Simulation summary

According to r2SCAN, YHf44B90 [Cmmm] has a density ρ of 11.05 g/cm3, a signed distance to the hull of all other phases (positive above) of 0 meV per atom, a cohesive energy of the solid of 7.29 eV atom⁻¹ and a N(EF) of 0.08 per eV per atom.
At the r2SCAN level, Co2HfAl [Fm-3m] shows a density ρ of 9.80 g/cm3, a signed distance to the hull of all other phases (positive above) of -79 meV per atom, a cohesive energy of the solid of 5.41 eV atom⁻¹ and a N(EF) of 0.23 per eV per atom.
According to r²SCAN+rVV10, Y3InN2 [P6_3/mmc] has a density ρ of 6.04 g/cm3, a signed distance to the hull of all other phases (positive above) of 52 meV per atom, a cohesive energy of the solid of 5.73 eV atom⁻¹ and a N(EF) of 0.32 per eV per atom.
According to r2SCAN, n=2 Ruddlesden-Popper Rb2SrNb2O7 has a density ρ of 5.10 g/cm3, a signed distance to the hull of all other phases (positive above) of -36 meV per atom and a cohesive energy of the solid of 5.86 eV atom⁻¹.